Relaxed structures from a DFT study of the etch step (*N)2SiF2 + HF(g) + H2O(g) → (*N)SiF3 + *NH + H2O(g) (HF breaking the Si-N back bond, with H2O as the proton's relay; once the site has reacted with 1 HF) on β-Si3N4(10-10) with 4.5 NH2 and 4.5 NH per nm²

They can include metastable forms, forms that only their symmetry keeps from distorting, and reference structures, such as a clean host or a free molecule. Many lattices were held, and may come from another functional. Learned potentials proposed many of the starting structures, and made any amorphous part.

A slab (3 F, 30 H, 53 N and 36 Si atoms), relaxed in r2SCAN+rVV10 with the first 48 atoms held:
122
Lattice="11.5584 0 0 -1.5723 11.451 0 0 0 25" pbc="T T F"
H 10.96 0.42 6
H 8.77 2.33 6
H 6.58 4.23 6
H 4.39 6.14 6
H 2.2 8.05 6
H 0.01 9.96 6
H 4.84 0.96 7.16
H 2.65 2.87 7.16
H 0.46 4.78 7.16
H 9.83 6.69 7.16
H 7.64 8.6 7.16
H 5.45 10.5 7.16
Si 10.87 0.32 7.48
Si 8.68 2.23 7.48
Si 6.49 4.13 7.48
Si 4.31 6.04 7.48
Si 2.12 7.95 7.48
Si -0.07 9.86 7.48
N 5.23 0.48 7.96
N 9.25 0.66 7.98
N 3.04 2.39 7.96
N 7.06 2.57 7.98
N 0.86 4.29 7.96
N 4.87 4.48 7.98
N 10.23 6.2 7.96
N 2.68 6.39 7.98
N 8.04 8.11 7.96
N 0.49 8.3 7.98
N 5.85 10.02 7.96
N 9.86 10.21 7.98
N 0.35 1.51 8.18
N 9.72 3.42 8.18
N 7.54 5.33 8.18
N 5.35 7.24 8.18
N 3.16 9.15 8.18
N 0.97 11.05 8.18
Si 2 1.19 8.63
Si -0.19 3.1 8.63
Si 9.18 5 8.63
Si 6.99 6.91 8.63
Si 4.8 8.82 8.63
Si 2.61 10.73 8.63
Si 6.14 1.52 9
Si 3.95 3.42 9
Si 1.76 5.33 9
Si -0.43 7.24 9
Si 8.94 9.15 9
Si 6.75 11.06 9
N 7.263 0.616 9.934
N 5.066 2.512 9.939
N 2.879 4.414 9.94
N 0.688 6.321 9.942
N 10.049 8.233 9.948
N 7.854 10.137 9.949
N 2.12 1.278 10.352
N -0.07 3.172 10.365
N 9.3 5.08 10.364
N 7.116 6.993 10.36
N 4.888 8.88 10.378
N 2.744 10.79 10.376
Si 3.262 0.386 11.298
Si 1.043 2.245 11.327
Si 10.423 4.164 11.319
Si 8.234 6.076 11.316
Si 6.058 7.992 11.312
Si 3.9 9.941 11.365
Si 7.426 0.78 11.649
Si 5.211 2.641 11.657
Si 3.004 4.529 11.654
Si 0.798 6.455 11.666
Si 10.161 8.358 11.68
Si 7.989 10.295 11.674
N 9.044 0.436 12.139
N 6.849 2.349 12.109
N 4.637 4.208 12.144
N 2.463 6.136 12.094
H 0.849 8.778 12.062
N 9.618 9.941 12.145
N 0.215 7.986 12.173
N 4.185 1.442 12.285
N 1.961 3.336 12.306
N -0.22 5.239 12.303
N 9.128 7.146 12.315
N 6.946 9.076 12.295
N 4.832 11.035 12.277
N 0.154 1.225 12.409
N 9.541 3.156 12.414
N 7.353 5.049 12.41
N 5.188 6.916 12.373
N 0.751 10.902 12.377
Si 3.557 7.27 12.737
N 3.224 8.945 12.651
Si 5.717 5.353 12.847
Si 10.102 1.589 12.918
Si 7.911 3.471 12.864
Si -0.869 11.093 12.855
H 2.328 2.878 13.132
H 9.487 6.7 13.15
H 4.481 1.006 13.151
H 0.092 4.81 13.165
H 7.195 8.711 13.205
H 1.293 10.588 13.173
H 5.124 10.685 13.181
F 2.867 10.892 14.343
Si 3.133 9.262 14.386
N 7.821 3.164 14.542
N 3.366 7.316 14.518
N 10.14 1.463 14.626
N 5.492 5.23 14.568
N -0.911 10.812 14.561
H -1.241 9.9 14.844
H 5.01 4.398 14.883
H 2.542 6.848 14.881
H 10.813 0.772 14.957
H 6.984 2.858 15.008
H 4.187 6.928 14.987
H 9.253 1.352 15.094
H 6.331 5.338 15.125
H -0.076 11.033 15.089
H 8.569 3.403 15.175
F 1.744 9.045 15.189
F 4.522 9.441 15.189

A slab (3 F, 30 H, 53 N and 36 Si atoms), relaxed in r2SCAN+rVV10 with the first 48 atoms held:
122
Lattice="11.5584 0 0 -1.5723 11.451 0 0 0 25" pbc="T T F"
H 10.96 0.42 6
H 8.77 2.33 6
H 6.58 4.23 6
H 4.39 6.14 6
H 2.2 8.05 6
H 0.01 9.96 6
H 4.84 0.96 7.16
H 2.65 2.87 7.16
H 0.46 4.78 7.16
H 9.83 6.69 7.16
H 7.64 8.6 7.16
H 5.45 10.5 7.16
Si 10.87 0.32 7.48
Si 8.68 2.23 7.48
Si 6.49 4.13 7.48
Si 4.31 6.04 7.48
Si 2.12 7.95 7.48
Si -0.07 9.86 7.48
N 5.23 0.48 7.96
N 9.25 0.66 7.98
N 3.04 2.39 7.96
N 7.06 2.57 7.98
N 0.86 4.29 7.96
N 4.87 4.48 7.98
N 10.23 6.2 7.96
N 2.68 6.39 7.98
N 8.04 8.11 7.96
N 0.49 8.3 7.98
N 5.85 10.02 7.96
N 9.86 10.21 7.98
N 0.35 1.51 8.18
N 9.72 3.42 8.18
N 7.54 5.33 8.18
N 5.35 7.24 8.18
N 3.16 9.15 8.18
N 0.97 11.05 8.18
Si 2 1.19 8.63
Si -0.19 3.1 8.63
Si 9.18 5 8.63
Si 6.99 6.91 8.63
Si 4.8 8.82 8.63
Si 2.61 10.73 8.63
Si 6.14 1.52 9
Si 3.95 3.42 9
Si 1.76 5.33 9
Si -0.43 7.24 9
Si 8.94 9.15 9
Si 6.75 11.06 9
N 7.26 0.601 9.941
N 5.084 2.514 9.934
N 2.878 4.401 9.947
N 0.695 6.315 9.95
N 10.055 8.227 9.944
N 7.867 10.136 9.941
N 2.075 1.26 10.377
N -0.096 3.214 10.357
N 9.263 5.11 10.363
N 7.069 7.015 10.365
N 4.899 8.927 10.354
N 2.682 10.841 10.377
Si 1.029 2.298 11.309
Si 10.396 4.198 11.315
Si 8.199 6.101 11.317
Si 6.006 8 11.329
Si 3.866 9.948 11.3
Si 3.254 0.423 11.366
Si 5.24 2.687 11.649
Si 7.384 0.759 11.661
Si 3.021 4.546 11.672
Si 0.815 6.441 11.684
Si 10.183 8.348 11.668
Si 7.976 10.273 11.653
N 9.016 0.396 12.139
N 6.872 2.343 12.13
N 4.671 4.243 12.122
H 0.92 8.726 12.07
N 9.642 9.953 12.099
N 2.46 6.114 12.151
N 0.224 7.987 12.174
N 4.204 1.503 12.278
N 1.976 3.332 12.294
N -0.227 5.235 12.307
N 9.134 7.158 12.296
N 6.951 9.066 12.302
N 4.774 11.02 12.283
N 0.074 1.297 12.366
N 9.493 3.187 12.397
N 7.31 5.102 12.418
N 5.116 6.99 12.427
N 3.07 8.901 12.392
N 0.776 11.074 12.652
Si -0.931 11.182 12.735
Si 10.012 1.614 12.844
Si 7.868 3.541 12.886
Si 5.673 5.432 12.895
Si 3.466 7.323 12.868
H 3.82 1.737 13.184
H 1.598 3.501 13.218
H -0.653 5.448 13.2
H 8.738 7.327 13.211
H 6.487 9.314 13.167
H 2.689 9.405 13.183
H 4.313 11.234 13.16
F 2.75 10.977 14.348
Si 1.099 11.037 14.387
N -0.863 11.025 14.52
N 9.901 1.412 14.566
N 7.736 3.485 14.601
N 5.495 5.36 14.61
N 3.201 7.256 14.576
H 9.21 0.74 14.877
H 2.384 6.745 14.88
H -1.22 10.156 14.904
H 0.227 0.352 14.977
H 7.389 2.649 15.048
H 7.317 4.307 15.024
H 5.22 4.463 14.991
H 4.839 6.062 14.956
H 9.745 2.276 15.075
H 3.235 8.135 15.077
F 2.675 0.991 15.18
F 1.057 9.636 15.197

A slab (3 F, 32 H, 53 N, 1 O and 36 Si atoms), relaxed in r2SCAN+rVV10 with the first 48 atoms held:
125
Lattice="11.5584 0 0 -1.5723 11.451 0 0 0 25" pbc="T T F"
H 10.96 0.42 6
H 8.77 2.33 6
H 6.58 4.23 6
H 4.39 6.14 6
H 2.2 8.05 6
H 0.01 9.96 6
H 4.84 0.96 7.16
H 2.65 2.87 7.16
H 0.46 4.78 7.16
H 9.83 6.69 7.16
H 7.64 8.6 7.16
H 5.45 10.5 7.16
Si 10.87 0.32 7.48
Si 8.68 2.23 7.48
Si 6.49 4.13 7.48
Si 4.31 6.04 7.48
Si 2.12 7.95 7.48
Si -0.07 9.86 7.48
N 5.23 0.48 7.96
N 9.25 0.66 7.98
N 3.04 2.39 7.96
N 7.06 2.57 7.98
N 0.86 4.29 7.96
N 4.87 4.48 7.98
N 10.23 6.2 7.96
N 2.68 6.39 7.98
N 8.04 8.11 7.96
N 0.49 8.3 7.98
N 5.85 10.02 7.96
N 9.86 10.21 7.98
N 0.35 1.51 8.18
N 9.72 3.42 8.18
N 7.54 5.33 8.18
N 5.35 7.24 8.18
N 3.16 9.15 8.18
N 0.97 11.05 8.18
Si 2 1.19 8.63
Si -0.19 3.1 8.63
Si 9.18 5 8.63
Si 6.99 6.91 8.63
Si 4.8 8.82 8.63
Si 2.61 10.73 8.63
Si 6.14 1.52 9
Si 3.95 3.42 9
Si 1.76 5.33 9
Si -0.43 7.24 9
Si 8.94 9.15 9
Si 6.75 11.06 9
N 7.258 0.602 9.944
N 5.068 2.507 9.949
N 2.88 4.416 9.944
N 0.683 6.31 9.935
N 10.043 8.238 9.942
N 7.873 10.147 9.952
N 2.106 1.256 10.357
N -0.068 3.194 10.357
N 9.298 5.096 10.365
N 7.097 6.999 10.368
N 4.908 8.905 10.368
N 2.738 10.828 10.362
Si 3.287 0.422 11.305
Si 1.072 2.297 11.307
Si 10.431 4.189 11.321
Si 8.228 6.088 11.322
Si 6.044 8.002 11.333
Si 3.899 9.945 11.316
H 0.834 8.691 11.569
Si 7.409 0.777 11.663
Si 5.218 2.683 11.675
Si 3.019 4.567 11.67
Si 0.812 6.429 11.659
Si 10.164 8.352 11.666
Si 8.014 10.298 11.674
N 0.246 8.009 12.05
N 9.045 0.427 12.136
N 6.863 2.357 12.117
N 4.661 4.261 12.141
N 2.466 6.166 12.107
N 9.675 9.959 12.165
N 4.178 1.484 12.289
N 1.981 3.359 12.283
N -0.227 5.254 12.328
N 9.139 7.159 12.318
N 6.991 9.075 12.28
N 4.808 11.021 12.269
N 0.177 1.242 12.359
N 9.547 3.156 12.391
N 7.348 5.076 12.416
N 5.141 7.006 12.44
N 3.029 8.976 12.505
N 0.874 10.852 12.474
Si 10.107 1.585 12.846
Si -0.796 11.14 12.786
Si 7.919 3.496 12.874
Si 5.713 5.415 12.886
Si 3.486 7.331 12.876
H 2.125 3.018 13.235
H 0.055 4.832 13.212
H 9.476 6.718 13.164
H 7.109 8.8 13.246
H 3.899 1.525 13.265
H 4.71 10.939 13.271
Si 1.911 9.874 13.445
F 2.742 10.8 14.449
F 1.061 9.032 14.503
N 10.081 1.32 14.563
N 7.862 3.209 14.571
N 5.64 5.144 14.589
N 3.275 7.039 14.563
N -0.813 11.206 14.593
H 1.423 0.643 14.8
F 2.115 1.841 14.79
H 11.363 0.063 14.885
H 9.129 1.354 14.919
H 2.33 6.822 14.852
H 10.597 2.07 15.035
H 1.09 2.996 15.04
H 6.967 3.459 14.984
H 4.725 5.361 14.973
H 8.609 3.643 15.102
O 0.371 3.69 15.13
H 6.333 5.66 15.121
H -0.503 10.372 15.083
H 3.69 7.681 15.227
H 0.569 4.133 15.96

A slab (3 F, 32 H, 53 N, 1 O and 36 Si atoms), relaxed in r2SCAN+rVV10 with the first 48 atoms held:
125
Lattice="11.5584 0 0 -1.5723 11.451 0 0 0 25" pbc="T T F"
H 10.96 0.42 6
H 8.77 2.33 6
H 6.58 4.23 6
H 4.39 6.14 6
H 2.2 8.05 6
H 0.01 9.96 6
H 4.84 0.96 7.16
H 2.65 2.87 7.16
H 0.46 4.78 7.16
H 9.83 6.69 7.16
H 7.64 8.6 7.16
H 5.45 10.5 7.16
Si 10.87 0.32 7.48
Si 8.68 2.23 7.48
Si 6.49 4.13 7.48
Si 4.31 6.04 7.48
Si 2.12 7.95 7.48
Si -0.07 9.86 7.48
N 5.23 0.48 7.96
N 9.25 0.66 7.98
N 3.04 2.39 7.96
N 7.06 2.57 7.98
N 0.86 4.29 7.96
N 4.87 4.48 7.98
N 10.23 6.2 7.96
N 2.68 6.39 7.98
N 8.04 8.11 7.96
N 0.49 8.3 7.98
N 5.85 10.02 7.96
N 9.86 10.21 7.98
N 0.35 1.51 8.18
N 9.72 3.42 8.18
N 7.54 5.33 8.18
N 5.35 7.24 8.18
N 3.16 9.15 8.18
N 0.97 11.05 8.18
Si 2 1.19 8.63
Si -0.19 3.1 8.63
Si 9.18 5 8.63
Si 6.99 6.91 8.63
Si 4.8 8.82 8.63
Si 2.61 10.73 8.63
Si 6.14 1.52 9
Si 3.95 3.42 9
Si 1.76 5.33 9
Si -0.43 7.24 9
Si 8.94 9.15 9
Si 6.75 11.06 9
N 7.254 0.601 9.947
N 5.066 2.51 9.941
N 0.699 6.31 9.941
N 10.045 8.223 9.938
N 7.869 10.143 9.95
N 2.885 4.421 9.952
N 2.099 1.269 10.365
N -0.082 3.191 10.367
N 9.29 5.109 10.363
N 7.098 7.013 10.359
N 4.889 8.902 10.358
N 2.73 10.836 10.36
Si 3.257 0.406 11.313
Si 1.05 2.28 11.331
Si 10.418 4.193 11.321
Si 8.238 6.113 11.322
Si 6.063 8.031 11.311
Si 3.902 9.965 11.3
H 0.834 8.71 11.578
Si 7.418 0.761 11.669
Si 5.218 2.67 11.656
Si 3.024 4.573 11.675
Si 0.811 6.451 11.664
Si 10.156 8.372 11.667
Si 8.023 10.306 11.678
N 0.244 8.024 12.048
N 6.855 2.343 12.11
N 4.664 4.244 12.143
N 9.683 9.982 12.11
N 9.053 0.443 12.152
N 2.474 6.175 12.161
N 4.183 1.472 12.268
N 1.98 3.369 12.275
N -0.215 5.256 12.298
N 9.144 7.168 12.325
N 6.975 9.098 12.283
N 4.815 11.009 12.287
N 0.187 1.255 12.434
N 9.527 3.184 12.413
N 7.335 5.09 12.399
N 5.144 7.002 12.376
N 3.014 9 12.477
N 0.858 10.854 12.494
Si 7.884 3.508 12.847
Si 5.699 5.432 12.846
Si 3.518 7.388 12.797
Si 10.109 1.605 12.889
Si -0.82 11.121 12.913
H -0.547 5.372 13.246
H 8.703 7.357 13.224
H 6.656 9.155 13.25
H 4.938 10.699 13.247
H 4.175 1.299 13.264
H 1.896 3.254 13.276
Si 1.917 9.904 13.445
F 2.73 10.857 14.435
N 7.703 3.208 14.538
F 1.197 8.949 14.506
N 10.076 1.385 14.599
N 5.439 5.335 14.564
N 3.582 7.385 14.598
N -0.862 10.988 14.624
H 6.888 2.7 14.848
H 4.392 8.19 14.805
F 5.418 9.01 14.819
H 5.384 4.394 14.929
H 4.017 6.492 14.9
H 9.207 1.703 15.016
H -0.515 10.126 15.024
H 9.79 11.219 15.022
H 10.847 1.837 15.079
H 6.148 5.855 15.086
O 7.465 7.455 15.137
H 2.713 7.574 15.086
H 6.703 8.095 15.069
H 7.971 3.911 15.212
H 8.011 7.8 15.849

A slab (3 F, 32 H, 53 N, 1 O and 36 Si atoms), relaxed in r2SCAN+rVV10 with the first 48 atoms held:
125
Lattice="11.5584 0 0 -1.5723 11.451 0 0 0 25" pbc="T T F"
H 10.96 0.42 6
H 8.77 2.33 6
H 6.58 4.23 6
H 4.39 6.14 6
H 2.2 8.05 6
H 0.01 9.96 6
H 4.84 0.96 7.16
H 2.65 2.87 7.16
H 0.46 4.78 7.16
H 9.83 6.69 7.16
H 7.64 8.6 7.16
H 5.45 10.5 7.16
Si 10.87 0.32 7.48
Si 8.68 2.23 7.48
Si 6.49 4.13 7.48
Si 4.31 6.04 7.48
Si 2.12 7.95 7.48
Si -0.07 9.86 7.48
N 5.23 0.48 7.96
N 9.25 0.66 7.98
N 3.04 2.39 7.96
N 7.06 2.57 7.98
N 0.86 4.29 7.96
N 4.87 4.48 7.98
N 10.23 6.2 7.96
N 2.68 6.39 7.98
N 8.04 8.11 7.96
N 0.49 8.3 7.98
N 5.85 10.02 7.96
N 9.86 10.21 7.98
N 0.35 1.51 8.18
N 9.72 3.42 8.18
N 7.54 5.33 8.18
N 5.35 7.24 8.18
N 3.16 9.15 8.18
N 0.97 11.05 8.18
Si 2 1.19 8.63
Si -0.19 3.1 8.63
Si 9.18 5 8.63
Si 6.99 6.91 8.63
Si 4.8 8.82 8.63
Si 2.61 10.73 8.63
Si 6.14 1.52 9
Si 3.95 3.42 9
Si 1.76 5.33 9
Si -0.43 7.24 9
Si 8.94 9.15 9
Si 6.75 11.06 9
N 7.259 0.61 9.946
N 5.07 2.515 9.944
N 2.879 4.417 9.943
N 0.689 6.31 9.929
N 10.042 8.218 9.926
N 7.864 10.141 9.936
N 2.116 1.265 10.373
N -0.07 3.185 10.37
N 9.301 5.107 10.371
N 7.087 6.993 10.365
N 4.901 8.903 10.367
N 2.736 10.826 10.374
Si 3.295 0.429 11.325
Si 1.077 2.298 11.331
Si 10.441 4.206 11.328
Si 8.244 6.115 11.331
Si 6.056 8.017 11.329
Si 3.918 9.96 11.325
H 0.862 8.731 11.518
Si 0.838 6.472 11.643
Si 10.179 8.375 11.639
Si 8.029 10.306 11.649
Si 7.429 0.786 11.667
Si 5.248 2.707 11.66
Si 3.041 4.598 11.659
N 0.275 8.058 12.012
N 9.708 9.998 12.038
N 9.08 0.448 12.115
N 6.891 2.381 12.112
N 4.681 4.286 12.118
N 2.489 6.198 12.098
N 4.214 1.501 12.284
N 2 3.385 12.285
N -0.19 5.284 12.284
N 9.161 7.193 12.301
N 6.999 9.096 12.264
N 4.828 11.032 12.291
N 0.215 1.265 12.447
N 7.363 5.106 12.433
N 5.158 7.027 12.448
N 9.583 3.196 12.455
N 3.048 8.998 12.522
N 0.885 10.892 12.543
Si -0.808 11.113 12.814
Si 10.115 1.599 12.877
Si 7.931 3.524 12.896
Si 5.726 5.438 12.888
Si 3.51 7.355 12.882
H 4.361 1.223 13.246
H 2.187 3.071 13.227
H 5.041 10.726 13.238
H -0.146 5.077 13.27
H 8.869 7.341 13.262
H 7.028 8.946 13.266
Si 1.928 9.877 13.469
F 1.102 9.016 14.525
F 2.73 10.834 14.479
N 10.043 1.302 14.588
N 7.821 3.238 14.588
N 5.619 5.161 14.591
N 3.319 7.064 14.577
N -1.131 10.802 14.562
H 9.649 9.935 14.693
F 8.644 9.135 14.819
H 11.419 0.162 14.887
H 9.167 0.866 14.875
H 6.89 3.429 14.948
H 2.363 7.003 14.902
H 4.711 5.444 14.954
H 6.33 5.651 15.123
H 7.271 9.965 15.077
O 6.425 10.487 15.069
H 10.176 2.126 15.161
H 8.48 3.764 15.152
H 3.833 7.68 15.197
H -0.328 10.651 15.164
H 6.07 10.42 15.959
